* tetragonal WO₃ in P4/nmm, no. 129: GGA-PBEsol lowest ω_opt(Γ) (< 0 if imaginary) -157.0 cm-1
* Sc₃GaN in Pm3̄m, no. 221: MACE-MPA-0 (machine-learned potential) lowest ω_opt(Γ) (< 0 if imaginary) 167.9 cm-1
* linzhiite (FeSi₂): RPBE lowest ω_opt(Γ) (< 0 if imaginary) 222.4 cm-1
* LaIrGe₃ in I4mm, no. 107, under 4 GPa pressure: MACE-MPA-0 (machine-learned potential) lowest ω_opt(Γ) (< 0 if imaginary) 88.26 cm-1
* V₂WTa in Fm3̄m, no. 225: GGA-PBE lowest ω_opt(Γ) (< 0 if imaginary) 145.9 cm-1
* cubic HfO2 in Fm-3m, at 6 GPa: r²SCAN lowest ω_opt(Γ) (< 0 if imaginary) 259.7 cm-1, average high-frequency dielectric constant 4.905, mean long-wavelength refractive index 2.215, birefringence Δn (ne − no) 0.000 [observed: HfO2 (phase not stated) at ambient pressure: electronic permittivity 4 (from refractive index squared), refractive index 1.95 (infrared)]
* hexagonal La₂O₃, under biaxial strain of -1.6% in the (0001) plane: GGA-PBEsol lowest ω_opt(Γ) (< 0 if imaginary) 103.4 cm-1
* Ge3Sn in P3m1: LDA lowest ω_opt(Γ) (< 0 if imaginary) 46.10 cm-1
* Fe3Al in Fm-3m: GGA-PBE lowest ω_opt(Γ) (< 0 if imaginary) 203.2 cm-1
* In₂PSb in P3m1, no. 156: MACE-MPA-0 (machine-learned potential) lowest ω_opt(Γ) (< 0 if imaginary) 45.98 cm-1
* Al₂PAs in R3m, no. 160, constrained to the Ga₂PAs lattice: GGA-PBE lowest ω_opt(Γ) (< 0 if imaginary) 90.76 cm-1, average high-frequency dielectric constant 8.809, mean long-wavelength refractive index 2.968, birefringence Δn (ne − no) -0.002
* MgZrRuIn in P4mm, no. 99: PET-MAD-S 1.6 (machine-learned potential) lowest ω_opt(Γ) (< 0 if imaginary) 104.7 cm-1
* SbAlNP in P3m1, no. 156, constrained to the GaAlNP lattice: PET-OMAD-S (machine-learned potential) lowest ω_opt(Γ) (< 0 if imaginary) 50.01 cm-1
* Ba₂HfZrO₆ in P4/mmm, no. 123: GGA-PBEsol lowest ω_opt(Γ) (< 0 if imaginary) 80.21 cm-1, average high-frequency dielectric constant 4.830, mean long-wavelength refractive index 2.198, birefringence Δn (ne − no) -0.001
* SiC in R-3m, +0.8% uniaxial strain along [11-20]: MEAM (force field) lowest ω_opt(Γ) (< 0 if imaginary) 326.3 cm-1
* PbAl2B2O7 in R32: SevenNet-l3i5 (machine-learned potential) lowest ω_opt(Γ) (< 0 if imaginary) 49.08 cm-1
* KBiO2 in R-3m, at 10 GPa: GGA-PBE lowest ω_opt(Γ) (< 0 if imaginary) 58.69 cm-1
* Ni₃AgCu₂Ge₂ in Pmm2, no. 25: PET-OMat-S (machine-learned potential) lowest ω_opt(Γ) (< 0 if imaginary) 73.94 cm-1
* Na₄AsBr in I4/mmm, no. 139, under biaxial strain of -3% in the (001) plane: PET-OMAD-S (machine-learned potential) lowest ω_opt(Γ) (< 0 if imaginary) 22.48 cm-1
* MnFeCo in P3m1: MEAM (force field) lowest ω_opt(Γ) (< 0 if imaginary) 93.49 cm-1
* Ge₃Si in P6̄m2, no. 187, ε_[0001] = +1.5%, uniaxial: PET-OMAD-S (machine-learned potential) lowest ω_opt(Γ) (< 0 if imaginary) 51.13 cm-1
* orthorhombic BaI2 in Pnma, +4.5% biaxial strain in the (001) plane, other dimensions held: GGA-PBE lowest ω_opt(Γ) (< 0 if imaginary) 10.30 cm-1
* Ba4Cu2P3Cl3 in C2/m: SevenNet-l3i5 (machine-learned potential) (remark: doubtful: it relaxed to a cell whose proportions differ from the given one's by over 8%) lowest ω_opt(Γ) (< 0 if imaginary) -60.21 cm-1
* Hf₃S₄Se₂ in P3̄m1, no. 164: SevenNet-0+D3(BJ) (machine-learned potential) lowest ω_opt(Γ) (< 0 if imaginary) 21.60 cm-1